Computed values

Compound	Case	Theory	Remark	Δ(E_vac − E_VBM) relative to the bare film (bulk VBM, mean of the two faces) [eV]
slab model of the monoclinic ZrO₂ (001) surface (P21/c, free-standing, 2 cation layers)	surface loading of 2 H₂O for every 27 Å² of each face	HSE06 on r2SCAN+rVV10 geometries	not checked against measurements; the bare film is only metastable; sensitive to the arrangement of H	-0.85
free-standing (111) slab of polar orthorhombic (Pca21) Hf₀.₅Zr₀.₅O₂ with 5 cation layers	polarization parallel to c, Hf and Zr on alternate planes, 1 × (O²⁻ added at the polarization's positive face and O²⁻ taken off at its negative face) per 45 Å² cell	one-shot HSE06 on r2SCAN+rVV10 orbitals and geometries	not checked against measurements	-1.14